We ran transition-state theory on PBEsol with r²SCAN+rVV10's prefactor on a lone Ta adatom on 3% biaxially compressed Cu(100) (remark: not checked against measurements; functionals disagree on its spin; the prefactor is assumed, and may be tenfold off) and found that its rate per path of exchange with a surface atom (25 °C) is 12 s⁻¹, its rate per path of exchange with a surface atom (100 °C) is 2300 s⁻¹, its rate per path of exchange with a surface atom (250 °C) is 920000 s⁻¹ and its rate per path of exchange with a surface atom (400 °C) is 2.5e+07 s⁻¹.
We ran transition-state theory on PBEsol with r²SCAN+rVV10's prefactor on a lone Au adatom on 3% biaxially compressed Al(111) (remark: not checked against measurements; the prefactor is assumed, and may be tenfold off) and found that its rate per path of exchange with a surface atom (25 °C) is 1500 s⁻¹, its rate per path of exchange with a surface atom (100 °C) is 92000 s⁻¹, its rate per path of exchange with a surface atom (250 °C) is 1e+07 s⁻¹ and its rate per path of exchange with a surface atom (400 °C) is 1.4e+08 s⁻¹.